At the ωB97M-V//ωB97X-D3(BJ) level, the gas-phase dissociative electron attachment e⁻ + SnCl3(OtBu) → SnCl2(OtBu)⁻ + Cl (remark: not checked against measurements) shows a thermochemical reaction threshold ΔE(0 K) of -0.14 eV.

According to B2GP-PLYP-D3(BJ)//ωB97X-D3(BJ), the gas-phase dissociative electron attachment e⁻ + Zn(NHMe) → Zn + NHMe⁻ (remark: not checked against measurements) has a thermochemical reaction threshold ΔE(0 K) of 0.32 eV.

According to B2GP-PLYP-D3(BJ)//ωB97X-D3(BJ), the gas-phase dissociative ionization e⁻ + SiMe3Cl → SiMe2Cl + CH3⁺ + 2 e⁻ (remark: not checked against measurements) has a thermochemical reaction threshold ΔE(0 K) of 13.64 eV.

At the B2GP-PLYP-D3(BJ)//ωB97X-D3(BJ) level, electron-impact ion-pair formation from gas-phase CoBr(CO)3 producing CoBr(CO)2⁻ and CO⁺ (remark: not checked against measurements; a ground state's spin is unsure) shows a thermochemical reaction threshold ΔE(0 K) of 13.66 eV.

According to ωB97M-V//ωB97X-D3(BJ), the gas-phase electron-impact dissociative ionization SeBr + e⁻ → Br⁺ + Se + 2e⁻ (remark: not checked against measurements) has a thermochemical reaction threshold ΔE(0 K) of 13.95 eV.

At the r2SCAN-D4//ωB97X-D3(BJ) level, the gas-phase dissociative ionization e⁻ + CHF3 → CF3⁺ + H + 2 e⁻ shows a thermochemical reaction threshold ΔE(0 K) of 13.38 eV.

According to CCSD(T)//ωB97X-D3(BJ), the gas-phase reaction e + BH2(AsH3) → BH(AsH3)⁺ + H + 2e with rearrangement of the fragment ion (remark: not checked against measurements; the neutral has a lower form) has a thermochemical reaction threshold ΔE(0 K) of 10.59 eV.

At the ωB97M-V//ωB97X-D3(BJ) level, the gas-phase dissociative ionization e⁻ + Mo(NtBu)2Me2 → Mo(NtBu)Me2 + NtBu⁺ (rearranged) + 2 e⁻ (remark: not checked against measurements; the double hybrid and the other functionals disagree) shows a thermochemical reaction threshold ΔE(0 K) of 10.93 eV.

According to ωB97M-V//ωB97X-D3(BJ), the loss of H⁻ from HfH3Cl on gas-phase electron attachment to leave neutral HfH2Cl (remark: not checked against measurements) has a thermochemical reaction threshold ΔE(0 K) of 2.60 eV.

At the B2GP-PLYP-D3(BJ)//ωB97X-D3(BJ) level, the appearance of S⁺ from gaseous COS under electron impact (co-products: CO + 2 e⁻) (remark: not checked against measurements) shows a thermochemical reaction threshold ΔE(0 K) of 13.48 eV.

At the PBE0-D3(BJ)//ωB97X-D3(BJ) level, the gas-phase dissociative ionization e⁻ + ZrCpH → ZrCp + H⁺ + 2 e⁻ (remark: not checked against measurements; a ground state's spin is unsure) shows a thermochemical reaction threshold ΔE(0 K) of 16.63 eV.

At the B2GP-PLYP-D3(BJ)//ωB97X-D3(BJ) level, the gas-phase reaction e + GeH2(AsH3) → AsH3⁺ + GeH2 + 2e (remark: not checked against measurements) shows a thermochemical reaction threshold ΔE(0 K) of 10.38 eV.